Computed values

| formula | symmetry | method | estimated depth of the Ce³⁺ 5d level below the conduction band edge [eV] |
|---|---|---|---|
| YScSi₂O₇ | C2 | r2SCAN+U, at the ground state's structure | 0.57 |
| Y₂Si₃O₃N₄ | P2₁ | PBEsol, at the ground state's structure | 0.59 |
| Ba₂LuSbO₆ | Fm-3m | PBEsol, at the ground state's structure | -0.83 |
| LaB₂O₄Cl | P-1 | r2SCAN+U, at the ground state's structure | 1.02 |
| Gd(OH)S | Pnma | r2SCAN+U, at the ground state's structure | -0.29 |
| norsethite barium magnesium carbonate | R-3c | PBEsol, at the ground state's structure | 1.63 |
| β-Gd₂B₄O₉ | - | r2SCAN+U, at the ground state's structure | 0.58 |
| NaBa₄B₁₀O₁₈ClF₂ | P2₁/c | r2SCAN+U, at the ground state's structure | 1.71 |
| gadolinium oxyfluoride | R-3m | PBEsol, at the ground state's structure | 0.67 |
| Gd(OH)₂Cl | P2₁/m | PBEsol, at the ground state's structure | 0.47 |
| Cs₃Sr₂H₇ | I4/mmm | r2SCAN+U, at the ground state's structure | 1.47 |
| Sr₂AlO₃Br | P4/nmm | r2SCAN+U, at the ground state's structure | 1.06 |
| Gd₂SCl₄ | C2/c | r2SCAN+U, at the ground state's structure | 0.44 |
| Ba2Si5N8 | Pmn21 | PBEsol, at the ground state's structure | 0.99 |
| Sr₄ZrO₆ | R-3c | r2SCAN+U, at the ground state's structure | 0.84 |
| tetragonal lithium lutetium fluoride | - | PBEsol, at the ground state's structure | 1.38 |
| RbYO₂ | R-3m | r2SCAN+U, at the ground state's structure | 0.33 |
| La₂SiO₄Se | Pbcm | r2SCAN+U, at the ground state's structure | 0.61 |